compound & symmetry & case & method & remark & result \\
\hline
GaSe & - & sheet & PBE+D3(BJ) & - & formation energy per atom -0.51 eV atom⁻¹ \\
Cd2EuSb2 & P-3m1 & - & MACE-MPA-0 (machine-learned potential) & - & V/N 30.2 Å3/atom \\
GeLaSi & P2/c & 2/2 SL & PET-MAD-S 1.6 (machine-learned potential) & - & compression modulus 64 GPa \\
AsBrCd2 & - & free-standing 2D crystal & HSE & doubtful & CBM depth below vacuum 4.22 eV \\
Sb2SeTe2 & - & free-standing 2D crystal, double layer, interlayer rotation 180°, Te at the Sb top site & PBE+D3(BJ) & doubtful & valence band maximum below the vacuum level 5.26 eV \\
Si4Ti2VZr & Pmmm & - & RPBE & - & formation energy per atom -0.41 eV atom⁻¹ \\
HfSeTe & - & free-standing 2D crystal, 180°-twisted bilayer, Te-on-Te stacking & GGA-PBE & doubtful & workfunction 4.87 eV \\
CuNiRh & Imm2 & - & DFT-LDA & - & computed E_gap 0.00 eV \\
Ba2BrClF2 & P2_1/m & 2/2 SL & GGA-PBEsol & - & formation energy per atom -3.28 eV atom⁻¹ \\
scandium orthoaluminate & Pm-3m & - & HSEsol & - & computed E_gap 2.83 eV \\
GeKSb & P6_3mc & - & GGA-PBEsol & - & G_H 16.93 GPa; Hill-averaged Young's modulus 42.11 GPa; C11 55.75 GPa; C12 16.34 GPa; C13 15.50 GPa; C33 42.33 GPa \\
AlCoCuV & P4mm & - & GGA-PBEsol & - & net spin moment 0.00 μ_B/atom \\
BaO6PbSn2 & P4/mmm & - & GGA-PBEsol & - & formation energy per atom -1.90 eV atom⁻¹ \\
PtSSe & - & free-standing 2D crystal, 2L, parallel, top-layer S over bottom-layer Pt & RPBE & - & computed lowest direct bandgap 1.164 eV \\
Al2AsGa2N2P & Pm & 3/3 SL & revPBE+D3(BJ) & - & density of states within about 0.4 eV of the Fermi energy 0.100 states/eV per atom \\
BSi2Ta3Ti3 & P31m & 2/2 SL & DFT-LDA & - & density of states within about 0.4 eV of the Fermi energy 0.619 states/eV per atom \\
S2SeSnTeZr & P3m1 & 1/1 SL & PBE+D3(BJ) & - & formation energy per atom -0.85 eV atom⁻¹ \\
CoGe2Ni2PdSi2 & Pmm2 & 1/1 SL & DFT-LDA & - & density of states within about 0.4 eV of the Fermi energy 0.271 states/eV per atom \\
AgIr & P4/mmm & 1 + 1 superlattice & PET-OMAD-S (machine-learned potential) & - & V/N 15.2 Å3/atom \\
SnGe3S2Se2 & Pm & - & HSE & - & computed E_gap 1.30 eV \\
HfPd2Sn2Zr & P-4m2 & 1/1 SL & PET-OMat-S (machine-learned potential) & - & formation energy per atom -0.76 eV atom⁻¹ \\
AsSbSe2Te & - & free-standing 2D crystal, double layer, interlayer rotation 180°, Se at the As top site & vdW-DF-cx & doubtful & valence band maximum below the vacuum level 5.37 eV \\
Mn2S2TeSe & Pm & 1 + 1 superlattice & r²SCAN & doubtful: it includes the strain energy of another functional's geometry & formation energy per atom -0.64 eV atom⁻¹ \\
Al3AsPSb & Pmm2 & 1/1 SL & GGA-PBEsol & - & V/N 23.9 Å3/atom \\
InScY & P3m1 & 4/4 SL & vdW-DF2 & doubtful: it includes the strain energy of another functional's geometry & formation energy per atom -0.23 eV atom⁻¹ \\
AuInSe2 & - & free-standing 2D crystal, double layer, interlayer rotation 180°, Au at the Se top site & r2SCAN+D3(BJ) & doubtful & workfunction 4.48 eV \\
GaInSe2 & - & free-standing 2D crystal, 2L, θ = 180°, Se-over-hollow registry & HSE & doubtful: it includes the strain energy of another functional's geometry & interlayer binding energy E_b of the two sheets -0.055 J/m2 \\
Al2GeI2 & - & free-standing 2D crystal, 2L, parallel, top-layer I over bottom-layer Ge & LDA (VWN) & - & density of states within about 0.2 eV of the Fermi energy 0.219 states/eV per atom \\
Na2NbO6Ta & R3 & - & GGA-PBE & doubtful: the result may have an error that comes from the set-up or the analysis & electron effective mass m* 0.72 m₀ \\
AlAsInSb & Pm & 1/1 SL & GGA-PBEsol & - & computed E_gap 0.00 eV \\
HfN4Ta2Ti & P2/m & - & GGA-PBE & - & computed E_gap 0.00 eV \\
BiSbTe3 & - & sheet, two layers, turned 180°, Te over Te & DFT-LDA & - & CBM depth below vacuum 4.59 eV \\